Simulation summary

[DFT-r2SCAN] Ga-Zn-O in the amorphous phase (Ga:Zn at. ratio 2:1), Ga atom (bonded to 4 O; 3.59 Å from the defect) at an O vacancy holding two H (charge +2; as one H on metal and a hydroxyl; the missing O was bonded to 2 Ga and 1 Zn; nearest metals Ga at 1.8 Å, Ga at 1.9 Å, Zn at 3.2 Å, Ga at 3.4 Å and Ga at 3.5 Å) (remark: not checked against measurements; a learned potential made the glass; without the cell's charged background, about 0.2 eV higher per unit of positive charge; with the core hole its sign may differ): initial-state Ga 1s binding-energy shift (relative to its element's mean in the defect-free film) = -0.20 eV, initial-state Ga 1s binding-energy shift (relative to the same atom without the defect) = -0.05 eV
[DFT-r2SCAN] amorphous In-Ga oxide (In:Ga = 1:5), Ga atom (bonded to 5 O; 3.00 Å from the defect) at an O vacancy holding two H (charge 0; as two H on metals; the missing O was bonded to 1 In and 2 Ga; nearest metals Ga at 2.0 Å, In at 2.0 Å, Ga at 2.4 Å, Ga at 3.0 Å and Ga at 3.2 Å) (remark: not checked against measurements; a learned potential made the glass; with the core hole its sign may differ): initial-state Ga 1s binding-energy shift (relative to its element's mean in the defect-free film) = 0.30 eV, initial-state Ga 1s binding-energy shift (relative to the same atom without the defect) = 0.09 eV